First-principles data

(010)-oriented monoclinic Ga5AlP4As2 surface (Cm), 11.7 Å thin film by r2SCAN -> E_vac − E_VBM 5.50 eV
monoclinic Ba2Mg2BiAsH2 (P21/m) by PBEsol -> G_H 23.26 GPa, Hill-averaged Young's modulus 56.95 GPa, frequency of the highest optical mode at Γ in the computed cell 834.7 cm-1, VRH Poisson's ratio 0.224, polycrystalline longitudinal sound velocity 3.506 km s⁻¹, isotropic aggregate V_S 2.091 km s⁻¹
Zr2PdSi2 (Immm), neutral Si vacancy, 35-atom cell by LDA -> density of states within about 0.4 eV of the Fermi energy 0.657 states/eV per atom
(110)-oriented tetragonal LaScPd2 surface (P4/mmm), 11.9 Å thin film by PBEsol -> surface formation energy 1.00 J m-2
rhombohedral Rh3In3Ga (R-3m) by MACE-MPA-0 (machine-learned potential) -> ΔH_f -0.41 eV/atom
orthorhombic HgSe (Cmc21) by MACE-MPA-0 (machine-learned potential) -> bulk modulus B 40 GPa [expt.: HgSe (F-43m): bulk modulus 53.8 GPa]
monoclinic Hg4Zn2Se3Te3 (Pm), Ga replacing Hg (Ga_{Hg}) (site 4 of 4), 1/8 substitution by HSE06 -> calculated largest energy gap near the Fermi level 0.205 eV, calculated energy separation between the highest filled and lowest empty states 0.000 eV
(010)-oriented monoclinic Ta3MoAs3P surface (Cm), 5.0 Å thin film by r2SCAN -> average nearest-neighbor distance ⟨d_NN⟩ 2.488 Å, slab thickness d between the centres of the outermost atoms 4.150 Å, shortest interatomic contact 2.306 Å
tetragonal Ta5Mo4Ni (P4/mmm) by PBEsol -> minimum optical phonon frequency ω_min at the Γ point (imaginary modes negative) 44.85 cm-1
rhombohedral CaMgSbI (R-3m) by HSE06+D3 -> cell length a 4.604 Å, cell length c 43.89 Å, theoretical density 3.872 g/cm³, average nearest-neighbor distance ⟨d_NN⟩ 2.987 Å, avg. interlayer spacing 14.63 Å
(100)-oriented tetragonal Ni7Ge2Si surface (I4/mmm), 7.2 Å thin film by r2SCAN+rVV10 -> vacuum work function 4.69 eV
trigonal Mg6Pd2Zn (P-3m1), Ag replacing Mg (Ag_{Mg}) (next to 3 Mg, 3 Pd and 1 Zn), 1/24 substitution by HSE06 -> density of states within about 0.4 eV of the Fermi energy 0.251 states/eV per atom
chalcopyrite CdSnAs2 (I-42d), Cu replacing Cd (Cu_{Cd}), 1/8 substitution by HSE06 -> calculated largest energy gap near the Fermi level 0.220 eV, calculated energy separation between the highest filled and lowest empty states 0.000 eV [expt.: undoped CdSnAs2 (chalcopyrite, I-42d): band gap 0.26 eV (0 K)]
hexagonal Mg2RuIn (P63/mmc), Pb replacing In (Pb_{In}), 1/8 substitution by r2SCAN+rVV10 -> density of states within about 0.4 eV of the Fermi energy 0.522 states/eV per atom
rhombohedral β-CuCNS, Te replacing Cu (Te_{Cu}), 1/8 substitution by PBEsol (remark: doubtful: differences from other cells or methods may come from unequal k-meshes, smearings or other settings) -> highest spin moment of any atom 0.195 μB
Sc3Ag2Ga4 (C2/m), (001) surface, 14.5 Å film by r2SCAN -> surface formation energy 1.14 J m-2
(110)-oriented cubic Rh2NiAl surface (Fm-3m), 6.2 Å thin film by r2SCAN -> average nearest-neighbor distance ⟨d_NN⟩ 2.523 Å, slab thickness d between the centres of the outermost atoms 4.219 Å, shortest interatomic contact 2.487 Å
(110)-oriented tetragonal TiNiAg surface (I4mm), 11.2 Å thin film by LDA (remark: doubtful: it includes the strain energy of another functional's geometry) -> surface formation energy 2.09 J m-2
trigonal W2TiSiC4 (P3m1), Ge replacing C (Ge_{C}) (next to 4 W), 1/16 substitution by HSEsol (remark: doubtful: the average over energy may be far from the value at the Fermi level itself, and can even change the other way) -> density of states within about 0.4 eV of the Fermi energy 0.340 states/eV per atom
(001)-oriented orthorhombic Ti5C4O surface (Immm), 7.6 Å thin film by r2SCAN+rVV10 -> surface formation energy 3.87 J m-2
monoclinic SrCuInS3 (P21/m) by SevenNet-0 (machine-learned potential) -> G_H 21.40 GPa, Hill-averaged Young's modulus 56.14 GPa, VRH Poisson's ratio 0.312, polycrystalline longitudinal sound velocity 4.159 km s⁻¹, isotropic aggregate V_S 2.176 km s⁻¹, elastic-constant Debye temperature T_D 257.9 K
trigonal Mg4Rh2Ag3 (P-3m1) by LDA -> density of states within about 0.2 eV of the Fermi energy 0.317 states/eV per atom
(100)-oriented tetragonal AgSn5Sb4 surface (I4/mmm), 12.0 Å thin film by r2SCAN -> density of states within about 0.2 eV of the Fermi energy 0.372 states/eV per atom
(100)-oriented monoclinic Na2CN2 surface (C2/m), 14.2 Å thin film by r2SCAN -> surface formation energy 0.68 J m-2